L21 NbRu2Al, Au-for-Al substitution (Au_Al), site fraction 1/8
functional: r2SCAN
substitution energy: 3.12 eV

Ba2SrNBi (space group P2/m, no. 10), Ge-for-Bi substitution (Ge_Bi), site fraction 1/6
functional: HSE06
remark: doubtful: it includes the strain energy of another functional's geometry
substitution energy: 2.31 eV

ordered In0.25Ga0.75P0.75As0.25 (space group Amm2, no. 38), Sn-for-Ga substitution (Sn_Ga) (next to 1 As and 3 P), site fraction 1/12
functional: r2SCAN
remark: doubtful
substitution energy: 1.79 eV

Mg-Rh-Ag compound Mg3RhAg2 (space group P4/mmm, no. 123), Au-for-Mg substitution (Au_Mg) (13-fold site), site fraction 1/12
functional: r2SCAN+rVV10
substitution energy: 0.72 eV

niobium tungsten chromium nitride (NbWCrN3) (space group Cm, no. 8), Fe-for-Cr substitution (Fe_Cr), site fraction 1/4
functional: PET-OMat-S (machine-learned potential)
substitution energy: 0.84 eV

L12 Fe3Pt (space group Pm-3m, no. 221), Sb-for-Fe substitution (Sb_Fe), site fraction 1/24
functional: LDA
remark: doubtful: it includes the strain energy of another functional's geometry
substitution energy: -0.04 eV

Ta5Nb3C2N2 (space group P3m1), Sb substituting for Nb (site 1 of 3), 1 in 12
functional: r2SCAN-L
remark: doubtful: it includes the strain energy of another functional's geometry
substitution energy: 4.37 eV

CaC2-type yttrium dicarbide, P-for-C substitution (P_C), site fraction 1/16
functional: HSE06
substitution energy: 0.56 eV

silver manganese titanium sulfide (AgMnTiS4) (space group Imma, no. 74), In-for-Ti substitution (In_Ti), site fraction 1/4
functional: TM
remark: doubtful: it includes the strain energy of another functional's geometry
substitution energy: 2.42 eV

ordered Y2Si0.5Ge0.5S (space group I-4m2, no. 119), P-for-Ge substitution (P_Ge), site fraction 1/4
functional: PBEsol
substitution energy: -1.81 eV

hafnium trisulfide (HfS3) (space group P2_1/m, no. 11), Ce-for-Hf substitution (Ce_Hf), site fraction 1/12
functional: r2SCAN+D3(BJ)
substitution energy: -0.37 eV

Cd3SSeTe (space group P6_3mc, no. 186), Br-for-S substitution (Br_S), site fraction 1/6
functional: r2SCAN
substitution energy: 0.68 eV

Nb3Au2 (space group I4/mmm), Sn substituting for Au, 1 in 10
functional: r2SCAN+SOC
substitution energy: 0.49 eV

TiGe3O8 (space group Pmmm, no. 47), Al-for-Ge substitution (Al_Ge) (site 2 of 3), site fraction 1/9
functional: SevenNet-0 (machine-learned potential)
substitution energy: -2.30 eV

Pd-Cu-Zn compound PdCuZn2 (space group P4/mmm, no. 123), In-for-Pd substitution (In_Pd), site fraction 1/8
functional: r2SCAN
remark: doubtful
substitution energy: 1.80 eV

orthorhombic rubidium tin bromide (RbSn2Br5) (space group #69), potassium-for-rubidium substitution, 1 in 4
functional: rSCAN
remark: doubtful: it includes the strain energy of another functional's geometry
substitution energy: 0.13 eV